{"compound": "Mn6FeSnN2", "space_group": "P4/mmm", "method": "DFT-r2SCAN", "mean Bader effective charge QB of Mn [e]": 0.69, "mean Bader effective charge QB of Fe [e]": -0.26, "mean Bader effective charge QB of Sn [e]": -0.56, "mean Bader effective charge QB of N [e]": -1.65}
{"compound": "RbZnInI4", "space_group": "P21/m", "method": "r2SCAN+rVV10", "mean Bader effective charge QB of Rb [e]": 0.83, "mean Bader effective charge QB of Zn [e]": 0.79, "mean Bader effective charge QB of In [e]": 0.69, "mean Bader effective charge QB of I [e]": -0.58}
{"compound": "YZn11Si", "space_group": "C2/m", "method": "DFT-r2SCAN", "mean Bader effective charge QB of Y [e]": 1.60, "mean Bader effective charge QB of Zn [e]": -0.09, "mean Bader effective charge QB of Si [e]": -0.57}
{"compound": "Mg2TiIn4", "space_group": "I4/mmm", "method": "DFT-r2SCAN", "mean Bader effective charge QB of Mg [e]": 1.48, "mean Bader effective charge QB of Ti [e]": 0.94, "mean Bader effective charge QB of In [e]": -0.98}
{"compound": "Sc3AuGa2", "space_group": "P4/mmm", "method": "DFT-r2SCAN", "mean Bader effective charge QB of Sc [e]": 1.49, "mean Bader effective charge QB of Au [e]": -1.74, "mean Bader effective charge QB of Ga [e]": -1.36}
{"compound": "ZrGeTe3", "space_group": "Pnma", "method": "r2SCAN+rVV10", "mean Bader effective charge QB of Zr [e]": 1.77, "mean Bader effective charge QB of Ge [e]": 0.43, "mean Bader effective charge QB of Te [e]": -0.73}
{"compound": "ZnCrSF5", "space_group": "P1", "method": "r2SCAN+U", "mean Bader effective charge QB of Zn [e]": 1.39, "mean Bader effective charge QB of Cr [e]": 2.08, "mean Bader effective charge QB of S [e]": 0.10, "mean Bader effective charge QB of F [e]": -0.71}
{"compound": "MnHfN2", "space_group": "I41/amd", "method": "DFT-r2SCAN", "mean Bader effective charge QB of Mn [e]": 1.32, "mean Bader effective charge QB of Hf [e]": 2.37, "mean Bader effective charge QB of N [e]": -1.85}
{"compound": "Mg2NbRh3", "space_group": "P4/mmm", "method": "DFT-r2SCAN", "mean Bader effective charge QB of Mg [e]": 1.58, "mean Bader effective charge QB of Nb [e]": 1.37, "mean Bader effective charge QB of Rh [e]": -1.51}
{"compound": "CrTe2", "space_group": "Cmce", "method": "r2SCAN+rVV10", "mean Bader effective charge QB of Cr [e]": 0.93, "mean Bader effective charge QB of Te [e]": -0.47}
{"compound": "La3Ru8P8", "space_group": "P4/mmm", "method": "DFT-r2SCAN", "mean Bader effective charge QB of La [e]": 1.66, "mean Bader effective charge QB of Ru [e]": -0.14, "mean Bader effective charge QB of P [e]": -0.48}
{"compound": "Ba2PdAu6Si", "space_group": "R-3m", "method": "DFT-r2SCAN", "mean Bader effective charge QB of Ba [e]": 1.42, "mean Bader effective charge QB of Pd [e]": -0.22, "mean Bader effective charge QB of Au [e]": -0.66, "mean Bader effective charge QB of Si [e]": 1.33}